Simulation summary

At the r²SCAN level, TiO₂ (space group Pbca) shows a rigidity modulus of 112 GPa and a Young's modulus of 287 GPa. Experimentally, TiO2 (rutile, P42/mnm) has a Young's modulus of 293 GPa (isotropic average). Experimentally, TiO2 (tetragonal) has a shear modulus of 113 GPa (polycrystal, 293 K).
At the HSE level, Mg2GaPN4 (space group Pmn21) shows an E_f of -0.87 eV/atom.
According to r²SCAN, TlLaCu₆Al₈O₂₄ (space group Pm-3) has a bulk elastic modulus of 228 GPa.
According to RPBE, the (110) surface of K2MgAu9 (space group Pmmm) (remark: on the KAu side of (110), next to Au, K and Mg) has an activation barrier Ea for O₂(ads) dissociation calculated with the RPBE functional of 0.30 eV and a dissociative chemisorption energy of O₂ with fragments on neighbouring sites at the RPBE level of -1.93 eV.
According to r²SCAN+rVV10, Rh2Cu2Zn2Ge (space group I4/mmm) has an E_f of -0.32 eV/atom.
According to r²SCAN+U, La₆Zn₄O₁₃ (space group Cm) has a bulk elastic modulus of 98 GPa.
At the r²SCAN level, TiMoC₂ (space group R3m) shows a ρ of 6.79 g/cm^3, an E_compound − E_competing phases of 53 meV per atom, a crystal binding energy relative to isolated atoms of 6.96 eV/atom and a DOS at the Fermi level of 0.05 per eV per atom.
According to HSE06, as a correction to r²SCAN, a (101) slab of CdMnSn₂O₇ (space group Cmcm) (remark: the crystal distorts in a learned potential) has an ionization energy (HSE06) of 8.01 eV and an E_vac − EC (HSE06) of 5.41 eV.